Within r²SCAN on r²SCAN+rVV10 geometries, a surface Ru atom (bonded to 9 Ru, and to Br of the adsorbate; 1.2 Å below the adsorbate-free surface's top heavy atom; one of 3 alike) beside intact adsorbed SiBr4 on Ru(0001), with a quarter layer of O in hcp hollows (2×2) (coverage 0.99 per nm²) (remark: at best metastable, as a reacted form is lower) is found to have a Bader charge of Ru (ground state) of 0.04 e and a Bader charge of Ru (with the core hole, counting its charge) of -0.24 e.